Computed values

## HfTi<sub>2</sub>Pt<sub>9</sub> (space group P-3m1, #164)
MACE-MPA-0 (machine-learned potential) results
ΔE<sub>f</sub>: -0.93 eV/atom

## Pd<sub>3</sub>Au (space group I4/mmm, #139), at 8 GPa
r²SCAN results
volume strain ε<sub>V</sub>: -3.982 %

## IrRuCu2Al4 (space group P3m1)
GGA-PBEsol results
ΔE<sub>f</sub>: -0.38 eV/atom

## CuAu-ordered GaAlN2 (space group P-4m2), +2.25% shear strain between [100] and [001]
r2SCAN-L results
strain energy E<sub>s</sub>: 2.887 meV atom⁻¹
τ: 3.750 GPa

## LaAlS2 (space group P21/m)
PET-MAD-S 1.6+D3(BJ) (machine-learned potential) results
compression modulus: 59 GPa

## Cd6SSe2Te3 (space group Pm)
GGA-PBEsol results
ΔE<sub>f</sub>: -0.47 eV/atom

## NbRh (space group P4/mmm, #123), -0.8% biaxial strain in the (100) plane
BEEF-vdW results
DOS near E<sub>F</sub> (about ±0.2 eV): 0.861 states/eV per atom
Fermi velocity averaged over the Fermi surface: 5.796 10⁵ m/s
strain energy E<sub>s</sub>: 2.741 meV atom⁻¹
mean biaxial stress (tension positive): -3.060 GPa

## AgIn3Sb2Te2 (space group P-4m2), +1% biaxial strain in the (001) plane
HSE results
calculated energy gap: 0.41 eV

## Zr2TiAuN (space group P4/mmm)
MACE-MPA-0 (machine-learned potential) results
Hill-averaged shear modulus G<sub>H</sub>: 61.58 GPa
Hill Young's modulus E<sub>H</sub>: 160.9 GPa
second-order elastic constant C<sub>11</sub>: 237.9 GPa
second-order elastic constant C<sub>12</sub>: 78.28 GPa
second-order elastic constant C<sub>13</sub>: 99.30 GPa
second-order elastic constant C<sub>33</sub>: 217.0 GPa

## Ti<sub>3</sub>CoIr<sub>2</sub>Al<sub>6</sub> (space group Cmmm, #65), at 15 GPa
r²SCAN results
DOS near E<sub>F</sub> (about ±0.4 eV): 0.557 states/eV per atom

## HfZr<sub>2</sub>Pd (space group P4/mmm, #123)
DFT-LDA results
average volume per atom: 19.2 Å^3/atom

## ScW<sub>5</sub> (space group P2/m, #10)
GGA-PBEsol results
DOS near E<sub>F</sub> (about ±0.4 eV): 0.675 states/eV per atom

## NbRu<sub>3</sub>B (space group Pm-3m, #221)
GGA-PBEsol results
remark: without LO-TO splitting
maximum zone-center phonon frequency (no LO-TO splitting): 701 1/cm

## Mo<sub>2</sub>Sn<sub>3</sub>Si (space group Fmm2, #42)
GGA-PBEsol results
remark: without LO-TO splitting
maximum zone-center phonon frequency (no LO-TO splitting): 257 1/cm

## Zn<sub>2</sub>Sn<sub>2</sub>P<sub>3</sub>Sb (space group C2, #5)
r2SCAN+SOC results
average volume per atom: 24.6 Å^3/atom

## Ga<sub>3</sub>AlN<sub>3</sub>Sb (space group Cm, #8), +2.4% biaxial strain in the (001) plane, other dimensions held
GGA-PBEsol results
remark: without LO-TO splitting
maximum zone-center phonon frequency (no LO-TO splitting): 564 1/cm